DFT results

near-interface oxygen vacancy in a-HfO₂/a-In₃GaZn₂O₈, 0.1 Å into the amorphous HfO2 from interface 1, total charge +2, reaction: H in the O vacancy + H on a nearby anion → the vacancy + H2
functional: hybrid DFT (HSE06)
remark: one path at one site in one model; the products have a lower arrangement; not checked against measurements
reverse barrier: 0.24 eV
reaction energy (final less initial state): 0.33 eV

amorphous Ru65B35, melt-quenched
functional: DFT (PBEsol)
remark: a learned potential made the glass
density: 10.4 g/cm³

amorphous InGaZnO₄ quenched at 270 K/ps, O atom (bonded to 1 In and 2 Ga; 3.39 Å from the defect) at interstitial H (charge -1; as H on metal; nearest metals Ga at 1.6 Å, Zn at 2.5 Å, Zn at 2.8 Å, Ga at 3.1 Å and Ga at 3.2 Å)
functional: LAK on r2SCAN geometries
remark: such values missed their lab check; a learned potential made the glass; usually not the lowest form at this charge
quadrupole coupling C_Q of ¹⁷O: 4.40 MHz

gas-phase negative ion formation via e⁻ + CrI₃ → CrI₂⁻ + I
functional: PBE0-D3(BJ)//ωB97X-D3(BJ)
remark: not checked against measurements
thermochemical threshold energy at 0 K: -1.37 eV

splitting of Co(CO)₂(NO)* into Co(CO)(NO)* + CO* on the mixed cobalt/silicon-terminated CoSi(100) surface
functional: harmonic transition-state theory on optB88-vdW//rev-vdW-DF2
remark: the same calculation in rev-vdW-DF2 missed its lab check on barriers
log10 of the forward rate constant in s⁻¹ (200 °C): 11.8
log10 of the forward rate constant in s⁻¹ (300 °C): 12.0
log10 of the forward rate constant in s⁻¹ (400 °C): 12.1
log10 of the backward rate constant in s⁻¹ (300 °C, per site at unit coverages): 7.4

α-cristobalite SiO₂ (101) with silanol number αOH = 4.9 nm⁻² (single silanols), Cl atom (in Cl3H3MoN2; bonded to Mo; accepting 2 H bonds from O) of the adsorbed product of the step O-MoCl4* + N2H4 → O-MoCl3(NHNH2)* + HCl (earlier: MoCl5 binds at O-H and loses Cl as HCl), coverage 0.61 per nm²
functional: r2SCAN ΔSCF on r2SCAN+rVV10 geometries
remark: its lab check passed, but had no case like this; the product may have lower forms
core-level Cl 2p3/2 binding energy (from the vacuum level of the adsorbate-free surface, calibrated to one measured line): 204.06 eV

F-for-O substitution in amorphous Ga-Zn oxide with 2 Ga to every 1 Zn, at an O site originally bonded to Ga at 1.85 Å, Ga at 1.90 Å, Ga at 1.90 Å, Fermi level at the conduction band minimum, against ½F2 and ½O2
functional: hybrid DFT (HSE06)
remark: a learned potential made the glass; not checked against measurements; one site in one model
formation energy (charge +1): 0.16 eV
formation energy (charge -1): 0.32 eV

intermediate in the aqueous oxidation of the Si-H bond of Si(SiH3)(CH3)(OH)-H (a cluster model of silicon with carbon) by H2O2, 3 further explicit waters, etchant at 1 mol/L, multistep oxidation; at this point: adduct
functional: ωB97M-V/SMD//B3LYP-D4
Si-H Wiberg bond order (bond to the leaving group): 0.87
intrinsic atomic orbital charge on the central Si: 1.07 e
intrinsic atomic orbital charge on the leaving H: -0.21 e

freestanding (101)-oriented rutile TiO₂ (P42/mnm) film 6 cation layers thick, 2×1 cell, with 1 H2O taken up on each face per 50 Å² cell
functional: r2SCAN+rVV10
remark: not checked against measurements; sensitive to the arrangement of H; the k-mesh can miss a band edge
electron affinity (from the bulk band edge, mean of both faces): 4.22 eV

SnO₂(110) (rutile, clean surface), surface Sn atom (bonded to 5 O; 1.6 Å below the surface's top heavy atom; one of 6 alike)
functional: HSE06 ΔSCF on r2SCAN+rVV10 geometries
remark: its lab check passed, but had no case like this; less sure, as electrons probably drifted into a level that the hole pulls down
core-level Sn 3d5/2 binding-energy shift (relative to the substrate's own line): 0.92 eV

bare Ru(0001), reaction Hf(NEtMe)4 → C12H31HfN4* + H* (by C-H scission; Hf(NEtMe)4 = tetrakis(ethylmethylamido)hafnium) at a full inhibitor layer of ethanol (bound by EtOH → C2H5O* + ½ H2; 5.7 per nm²), 1.57 nm² cell, gas at 10 Pa
functional: transition-state theory on optB88-vdW//r2SCAN+rVV10
remark: not checked against measurements; a product has no bond to the surface, and might desorb; an unconfirmed saddle; the inhibitors move aside, over an unknown barrier; with estimated vibrations
log10 of the reverse rate constant in s⁻¹ (250 °C): 9.3

α-As₂Te₃ (C2/m), Hf_As center, on the 4i site with 6 Te neighbours at a mean 2.87 Å, with the pure elements as reservoirs
functional: hybrid DFT (HSE06)
remark: a hybrid suits this metal reservoir poorly; not checked against measurements
formation energy with Fermi level in mid gap: -2.71 eV
most stable charge with Fermi level in mid gap: 1 e
formation energy with Fermi level at valence band top (charge +1): -3.09 eV

gaseous ZnCpCl, name: chloro(cyclopentadienyl)zinc
functional: binary-encounter-Bethe (BEB) theory on Hartree-Fock orbitals with an ωB97M-V threshold
remark: not checked against measurements
peak total electron-impact ionization cross section: 15.8 Å²
electron energy at the peak of the ionization cross section: 76 eV

4H-silicon carbide, C-site Mn, 4H polytype, quasi-cubic (k) C site, charge +2, 3 unpaired electrons, Mn relaxed off the site, like an interstitial beside a vacancy, no free-carrier scattering, 1e20 defects/cm³
functional: r2SCAN + T-matrix and Boltzmann transport
remark: this method missed its lab check on dopants that give free carriers; the defect's scattering is probably a little low; leaves out scattering by the defect's spin or reorientation
mean phonon-defect scattering rate (2 THz): 0.84 ns⁻¹
mean phonon-defect scattering rate (3 THz): 9.8 ns⁻¹
mean phonon-defect scattering rate (4 THz): 250 ns⁻¹
mean phonon-defect scattering rate (6 THz): 200 ns⁻¹
mean phonon-defect scattering rate (8 THz): 220 ns⁻¹
mean phonon-defect scattering rate (12 THz): 170 ns⁻¹

gaseous ZnEtCl, name: chloro(ethyl)zinc
functional: PBE0-D3(BJ)//ωB97X-D3(BJ)
vertical ionization energy: 10.06 eV

gas-phase dissociation SiH2(PMe3) → SiH(PMe3) + H
functional: r2SCAN-D4//ωB97X-D3(BJ)
remark: not checked against measurements
bond dissociation energy at 0 K: 3.09 eV

isolated neutral Rh–Lu diatomic system, lowest electronic state found, head-on collision, by centre-of-mass energy
functional: scalar-relativistic ωB97M-V
remark: not checked against measurements
distance of closest approach (at 1000 eV): 0.709 Å
distance of closest approach (at 3000 eV): 0.524 Å

aqueous [VO2Cl2]⁻, tetrahedral, singlet
functional: B3LYP-D4/C-PCM with no outer waters
bond length from V to Cl: 2.234 Å
bond length from V to oxo: 1.609 Å

gaseous RuF(CO)2, name: dicarbonylfluororuthenium
functional: ωB97M-V//ωB97X-D3(BJ)
remark: a ground state's spin is unsure
change in the cation's energy on relaxing from the neutral's geometry: -0.82 eV

tetragonal (P42/nmc) HfO2 with Al on 3.12% of the cation sites and F on 1.56% of the anion sites, stress-free, one quasi-random Hf31AlO63F cell
functional: HSE06 on r2SCAN+rVV10 geometries
remark: not checked against measurements; the tetragonal cell is distorted, and is tetragonal only on average
highest filled level relative to the polar Pca21 phase's (aligned at the anions): -0.06 eV
lowest empty level relative to the polar Pca21 phase's (aligned at the anions): 0.05 eV

Si0.5Ge0.5(100), with OH on each dimer's Si and H on its Ge, on alternate sides of the row, etch step (*Ge)(*GeH)(*Si)Si(OH) + HF(g) + HF(g) → (*Ge)(*GeH)SiF(OH) + *SiH + HF(g) (HF breaking the Si-Si back bond, with a second HF as the proton's relay), at the Si that starts bonded to O at 1.66, Si at 2.36, Ge at 2.40 and Ge at 2.47 Å, whose 2.36 Å bond breaks, 1.22 nm² cell
functional: r2SCAN+rVV10
remark: this method missed its lab check on barriers; one random arrangement of the alloy
activation barrier (from the adsorbed state): 1.48 eV
transition-state energy (relative to the separated reactants): 0.02 eV
reverse barrier (from the adsorbed products): 1.46 eV

amorphous In-Zn-O with In:Zn = 2:1, O atom (bonded to 3 In and 1 Zn; 3.63 Å from the defect) at interstitial H (charge -1; as a hydroxyl; nearest metals Zn at 2.2 Å, In at 2.6 Å, Zn at 2.9 Å, In at 3.1 Å and In at 3.1 Å)
functional: LAK on r2SCAN geometries
remark: such values missed their lab check; a learned potential made the glass; the structure isn't a minimum in HSE06; it may ionize in a larger cell; metals trap two of the electrons, and in HSE06 such forms are almost never as stable as charge +1; includes a lasting rearrangement of the glass
quadrupole coupling C_Q of ¹⁷O: 0.60 MHz

a-SiCN:H with 21 at.% H (modeled as Si₄₆N₃₂C₂₆H₂₈), reaction Si-C + NH3 → Si-NH2 + H-C of one molecule with one Si-C bond, at the bond with the lowest transition state found
functional: rev-vdW-DF2 on r2SCAN+rVV10 geometries
remark: barely checked against measurements; the glass is a bond-switching model; this glass's gap and easiest reactions may be those of defects; probably about 0.2 eV too low, to judge by coupled cluster on molecules
activation barrier (from the molecule's lowest state beside the bond): 0.68 eV

the gas-phase reaction SiCl3(CH2CH2CH3) + Si(OH)(OSiH3)3 → SiCl2(OH)(CH2CH2CH3) + SiCl(OSiH3)3, second reactant: a molecular model of a lone silanol; surface modeled: silica
functional: ωB97M-V//ωB97X-D3(BJ)
remark: not checked against measurements
reaction enthalpy at 298 K: -3.6 kJ/mol
Gibbs energy of reaction at 100 °C and 1 bar: -4.9 kJ/mol
Gibbs energy of reaction at 200 °C and 1 bar: -5.0 kJ/mol
Gibbs energy of reaction at 300 °C and 1 bar: -5.1 kJ/mol
Gibbs energy of reaction at 400 °C and 1 bar: -5.1 kJ/mol

the product complex of the gas-phase reaction MoH2Cp2 + Si(OSiH3)3 → MoHCp2 + SiH(OSiH3)3, doublet; second reactant: a molecular model of an E′ centre, which is a threefold Si with an unpaired electron; surface modeled: silica
functional: ωB97X-D3(BJ)
entropy at 298 K and 1 bar relative to the separated reactants: -173.8 J/(mol K)
total Hirshfeld charge on the first reactant's atoms: 0.01 e
net spin population on the first reactant's atoms: 1.00

bare copper(111), reaction RuO4 → RuO3* + O* at a full inhibitor layer of butanoic acid (bound by nPrCOOH → C4H7O2* + ½ H2; 6.1 per nm²), less one molecule per cell,, 1.48 nm² cell
functional: r2SCAN+rVV10
remark: not checked against measurements; the inhibitors move aside, over an unknown barrier
reaction energy (from the separated reactants to the adsorbed products): -3.00 eV

the reaction SiBr2Cl* → SiBr2* + Cl* on Si-terminated tetragonal WSi2(112)
functional: harmonic transition-state theory on RPBE//rev-vdW-DF2
log10 of the forward rate constant in s⁻¹ (200 °C): 6.7
log10 of the forward rate constant in s⁻¹ (300 °C): 7.7
log10 of the forward rate constant in s⁻¹ (400 °C): 8.4
log10 of the backward rate constant in s⁻¹ (300 °C, per site at unit coverages): 5.2

dissociation of adsorbed SiH₃I into SiH₃* and I* on Si-terminated C54 TiSi₂(111)
functional: RPBE//rev-vdW-DF2
remark: not checked against measurements; a pose with a barely broken bond is lower
reaction energy (each species adsorbed separately): -0.45 eV

amorphous Si₃N₄ with 4.3×10¹⁴ cm⁻² NH₂ and 4.3×10¹⁴ cm⁻² NH, reaction [C4H10N]H* + Hf(NMe2)4 → [C4H10N]Hf(NMe2)3* + HNMe2 (Hf(NMe2)4 = tetrakis(dimethylamido)hafnium) at a full inhibitor layer of butylamine (bound by BuNH2 → C4H11N*; 1.7 per nm²), less one molecule per cell,, 1.16 nm² cell, gas at 10 Pa
functional: transition-state theory on rev-vdW-DF2//r2SCAN+rVV10
remark: not checked against measurements; its edge-sharing tetrahedra may be unusually reactive; one patch of a glass that a learned potential made; the slab has a lower form; with estimated vibrations
log10 of the net rate per site in s⁻¹, ignoring competing reactions (150 °C): -1.5
log10 of the net rate per site in s⁻¹, ignoring competing reactions (250 °C): -2.2
log10 of the net rate per site in s⁻¹, ignoring competing reactions (350 °C): -2.9

rhombohedral TiBaO₃ (R3m), Hᵢ center
functional: hybrid DFT (HSE06)
remark: a lower state may be missing; not checked against measurements
emission width at 300 K (hole capture at charge 0): 0.63 eV

hydroxylated wurtzite ZnO(0001) (5.6 bridging OH/nm²), surface Zn atom (bonded to 3 O, and to N of the adsorbate; 1.1 Å below the adsorbate-free surface's top heavy atom) beside the adsorbed product of the step O-H* + Hf(NMe2)4 → O-Hf(NMe2)3* + HNMe2, coverage 0.92 per nm²
functional: r2SCAN on r2SCAN+rVV10 geometries
remark: the slab has an unscreened polarization field; the product may have lower forms
Bader charge of Zn (ground state): 1.24 e
Bader charge of Zn (with the core hole, counting its charge): 1.80 e

amorphous Ga-Zn-O with Ga:Zn = 1:5, Ga atom (bonded to 4 O; 3.27 Å from the defect) at interstitial H (charge -1; as H on metal; nearest metals Zn at 1.6 Å, Zn at 1.8 Å, Zn at 2.6 Å, Ga at 2.9 Å and Zn at 3.2 Å)
functional: DFT (r2SCAN)
remark: such values missed their lab check; a learned potential made the glass; usually not the lowest form at this charge
quadrupole coupling C_Q of ⁷¹Ga: -20.5 MHz
field-gradient asymmetry η: 0.71